{"compound": "H-decorated B_Si near the (001) Si–SiO₂ interface", "system": "3.7 Å deep in Si, measured from interface 1", "method": "hybrid DFT (HSE06)", "remark": "one site in one model", "net spin moment (charge state 0) [μB]": 0.00}
{"compound": "Si on C's site near the interface of SiO2 on 4H-SiC(11-20)", "system": "0.3 Å into the 4H-SiC from interface 2, at a site bonded to 1 O + 3 Si", "method": "hybrid DFT (HSE06)", "remark": "one site in one model", "net spin moment (charge state -2) [μB]": 0.00, "length of the Si atom's shortest bond, to Si (charge state -2) [Å]": 2.182, "intrinsic atomic orbital (IAO) charge of the Si atom (charge state -2) [e]": -0.25}
{"compound": "an O vacancy with added NH near the interface of amorphous SiO2 on amorphous InGaZnO4 (model 2)", "system": "6.6 Å into the amorphous InGaZnO4 from interface 1", "method": "hybrid DFT (HSE06)", "remark": "one site in one model; the passivant doesn't stay bonded at the defect", "net spin moment (charge state 0) [μB]": 0.00}